First-principles data

Q: What does r2SCAN+rVV10 give for RbAuTe (Cmcm)?
A: The calculated band gap is 1.99 eV.

Q: What does G0W0 with the Bethe-Salpeter equation (from r2SCAN) give for NaH2BCO5 (P21, #4) (remark: estimated for the indirect exciton, with the direct one at 6.50 eV)?
A: The calculated optical gap by G0W0 and the Bethe-Salpeter equation is 6.26 eV.

Q: What does r2SCAN give for BaPt2 (Fd-3m)?
A: The volume is 21.2 Å³ per atom.

Task: estimate the PBE result for intermetallic LaZr2Zn6 (P6/mmm, #191).
Answer: formation energy -0.33 eV per atom

Q: What does r2SCAN+rVV10 give for the cesium sodium nickel fluoride CsNaNi2F6 (Amm2, #38)?
A: The formation energy is -2.56 eV per atom.

Task: estimate the r2SCAN result for Si3ON3H (P21, #4).
Answer: electronic permittivity by r2SCAN 3.18

Task: estimate the r2SCAN result for chalcopyrite AlAgS2.
Answer: net magnetic moment 0.00 μB per atom

Task: estimate the HSEsol result for the cesium copper gold chloride Cs2CuAuCl6 (I4/mmm, #139).
Answer: volume 27.9 Å³ per atom

Q: What does HSE06 give for the sodium silver chloride Na4Ag3Cl7 (I4/mmm, #139)?
A: The calculated band gap is 3.07 eV.

Task: estimate the r2SCAN+rVV10 result for Cd3Tl2PoTe3 (P21/m, #11).
Answer: formation energy -0.38 eV per atom

Task: estimate the HSE06 result for the cesium barium uranium oxide Cs4BaU3O12 (Im-3m, #229).
Answer: calculated band gap 3.64 eV

Task: estimate the PBE result for UGeSe (P4/nmm, #129).
Answer: formation energy -0.78 eV per atom

Q: What does r2SCAN give for BeGeN2 (Pna21, #33)?
A: The largest longitudinal piezoelectric stress coefficient is 0.28 C/m², the largest longitudinal piezoelectric strain coefficient is 0.7 pC/N, the largest longitudinal piezoelectric voltage coefficient is 8.1 mV m/N, the largest piezoelectric shear coefficient is 1.0 pC/N, the hydrostatic piezoelectric coefficient is 0.1 pC/N and the largest coupling of a longitudinal thickness vibration is 0.2 %.

Q: What does r2SCAN+U give for the beryllium manganese aluminum oxide BeMnAlO4 (P21/c, #14)?
A: The energy above competing phases is 6 meV/atom.

Task: estimate the r2SCAN result for RbRuO2 (I-42d).
Answer: volume 16.7 Å³ per atom

Q: What does r2SCAN give for the lithium palladium oxide Li2Pd3O7 (P3, #143)?
A: The Bader charge of O is -0.89 e.